Simulation summary

With r²SCAN, we obtain for Nb4AsP3 [Cc, no. 9] (Cc-type order, 38% pairs of dissimilar atoms) (remark: doubtful: it includes the strain energy of another functional's geometry) a formation energy of -1.03 eV per atom.

Calculations on Mo2NbSi6 [C222, no. 21] with PBE yield a formation energy of -0.49 eV per atom.

Calculations on VMnB2 [Amm2] with r²SCAN (remark: doubtful: it includes the strain energy of another functional's geometry) yield a formation energy of -0.64 eV per atom.

With SevenNet-0 (machine-learned potential), we obtain for SnCd2Se3 [P-3m1, no. 164] a formation energy of -0.48 eV per atom.

Calculations on GaInS2 [R3m, no. 160] with PET-MAD-S 1.6+D3(BJ) (machine-learned potential) yield a formation energy of -0.77 eV per atom.

Calculations on Sr2BiTaO6 [Pmm2] with r²SCAN (remark: doubtful: it includes the strain energy of another functional's geometry) yield a formation energy of -2.64 eV per atom.

With PBEsol, we obtain for Fe2LiNaP2 [P4mm, no. 99] a formation energy of -0.61 eV per atom.

Calculations on SnPd2Li [Fm-3m, no. 225] with optB88-vdW yield a formation energy of -0.65 eV per atom.

With SevenNet-0 (machine-learned potential), we obtain for YAuS2 [P3m1, no. 156] (remark: doubtful: it includes the strain energy of another functional's geometry) a formation energy of -1.09 eV per atom.

With LDA, we obtain for In2Ti3Zr3C2 [P4mm, no. 99] a formation energy of -0.59 eV per atom.

With MACE-MPA-0 (machine-learned potential), we obtain for orthorhombic YLaO3 [Pnma, no. 62] (orthorhombic Pna2_1 symmetry before relaxation) a formation energy of -3.63 eV per atom.

Calculations on Mg3Pd2 [P-3m1, no. 164] with LAK (remark: doubtful: it includes the strain energy of another functional's geometry) yield a formation energy of -0.44 eV per atom.

With r2SCAN+D3(BJ), we obtain for ZnMg5O6 [P-3m1, no. 164] (remark: doubtful: it includes the strain energy of another functional's geometry) a formation energy of -2.85 eV per atom.

Experimentally, SiC (phase not stated) has a formation enthalpy of -65.3 kJ/mol (298 K, marked uncertain). Calculations on SiC [P63mc, no. 186] with LAK (remark: doubtful: it includes the strain energy of another functional's geometry) yield a formation energy of -0.30 eV per atom.

Calculations on In2Cu3Ag3 [Pm, no. 6] with PBE (remark: doubtful: it includes the strain energy of another functional's geometry) yield a formation energy of 0.08 eV per atom.

With rev-vdW-DF2, we obtain for Bi3Sn2Ag3Au7 [P3m1, no. 156] (remark: doubtful: it includes the strain energy of another functional's geometry) a formation energy of 0.05 eV per atom.